Computed values

Q: What does r²SCAN give for sigma-AlTa2 (P4_2/mnm, No. 136)?
A: The cohesive energy per atom is 6.77 eV atom⁻¹.

Q: What does r²SCAN give for dwornikite (NiSO4·H2O)?
A: The cohesive energy per atom is 4.27 eV atom⁻¹.

Q: What does r²SCAN give for CaN2Zn2 (P-3m1, No. 164)?
A: The cohesive energy per atom is 3.46 eV atom⁻¹.

Task: estimate the r²SCAN result for Ba3O15Sr2Ti5 (C2/m, No. 12).
Answer: cohesive energy per atom 6.43 eV atom⁻¹

Q: What does r²SCAN+rVV10 give for MnP-type AsCr?
A: The cohesive energy per atom is 3.81 eV atom⁻¹.

Task: estimate the r²SCAN+rVV10 result for Cd2SiO4 (Fddd).
Answer: cohesive energy per atom 4.81 eV atom⁻¹

Q: What does r²SCAN+rVV10 give for ClHg (I4/mmm, No. 139)?
A: The cohesive energy per atom is 1.77 eV atom⁻¹.
When it is measured, the cohesive energy is 631.21 kJ/mol for Hg2Cl2 (enthalpy of atomisation at 298 K).

Q: What does r²SCAN give for δ-AuSn (P63/mmc)?
A: The cohesive energy per atom is 3.44 eV atom⁻¹.

Task: estimate the r²SCAN+rVV10 result for Sn4As3 (R-3m).
Answer: cohesive energy per atom 3.38 eV atom⁻¹

Q: What does r²SCAN give for TiNiSb (F-43m)?
A: The cohesive energy per atom is 4.52 eV atom⁻¹.

Q: What does r²SCAN give for half-Heusler MnPtSn (F-43m)?
A: The cohesive energy per atom is 4.61 eV atom⁻¹.

Task: estimate the r²SCAN result for BiMg2O6V (Pnma, No. 62).
Answer: cohesive energy per atom 5.22 eV atom⁻¹

Task: estimate the r²SCAN result for CaMn2O4 marokite.
Answer: cohesive energy per atom 5.34 eV atom⁻¹

Task: estimate the r²SCAN+rVV10 result for ClO12P3Pb5 (P6_3/m, No. 176).
Answer: cohesive energy per atom 5.03 eV atom⁻¹

Q: What does r²SCAN+rVV10 give for rock-salt SnTe?
A: The cohesive energy per atom is 3.27 eV atom⁻¹.
Experimentally, it has a cohesive energy of 568 kJ/mol (heats of formation).

Task: estimate the r²SCAN result for wurtzite CdSe (P6_3mc, No. 186).
Answer: cohesive energy per atom 2.57 eV atom⁻¹
In the lab, CdSe (P63mc) shows a cohesive energy of 108.8 kcal/mol (atomization energy per formula unit).

Task: estimate the r²SCAN+rVV10 result for GaGd4S9Sb (Aea2, No. 41).
Answer: cohesive energy per atom 5.18 eV atom⁻¹

Task: estimate the r²SCAN+rVV10 result for α-Cl6W.
Answer: cohesive energy per atom 3.44 eV atom⁻¹

Q: What does r²SCAN give for A15 GaV3?
A: The cohesive energy per atom is 4.45 eV atom⁻¹.

Task: estimate the r²SCAN result for BaCuO5Yb2 (Pnma, No. 62).
Answer: cohesive energy per atom 5.45 eV atom⁻¹

Task: estimate the r²SCAN result for skutterudite LaP12Ru4.
Answer: cohesive energy per atom 4.88 eV atom⁻¹

Q: What does r²SCAN give for BaO11V6 (P6_3/mmc, No. 194)?
A: The cohesive energy per atom is 6.17 eV atom⁻¹.

Task: estimate the r²SCAN result for MnO4V2 (Fd-3m, No. 227).
Answer: cohesive energy per atom 5.90 eV atom⁻¹

Task: estimate the AFQMC result for monoclinic GeP (C2/m) (on the r2SCAN+rVV10 structure).
Answer: cohesive energy per atom 3.82 eV atom⁻¹

Task: estimate the diffusion Monte Carlo result for K2O2 (Cmce, No. 64) (on the r2SCAN structure).
Answer: cohesive energy per atom 2.96 eV atom⁻¹

Q: What does r²SCAN give for δ-H2Ti (Fm-3m, No. 225)?
A: The cohesive energy per atom is 3.66 eV atom⁻¹.
In the lab, H2Ti (phase not stated) shows a cohesive energy of 3.59 eV per atom.

Task: estimate the r²SCAN result for pyrochlore O7Ti2Y2 (Fd-3m, No. 227).
Answer: cohesive energy per atom 7.05 eV atom⁻¹

Q: What does r²SCAN give for Cs3I9Sb2 (P-3m1, No. 164)?
A: The cohesive energy per atom is 2.35 eV atom⁻¹.

Q: What does r²SCAN give for ZrW2O8 (P213)?
A: The cohesive energy per atom is 6.67 eV atom⁻¹.

Task: estimate the r²SCAN result for LaAl (Cmcm).
Answer: cohesive energy per atom 4.23 eV atom⁻¹

Task: estimate the r²SCAN result for Al2Mg3O12Si3 (Ia-3d, No. 230).
Answer: cohesive energy per atom 6.13 eV atom⁻¹

Task: estimate the r²SCAN+rVV10 result for Ta (Im-3m).
Answer: cohesive energy per atom 8.34 eV atom⁻¹
In the lab, Ta (Im-3m) shows a cohesive energy of 186.9 kcal/mol.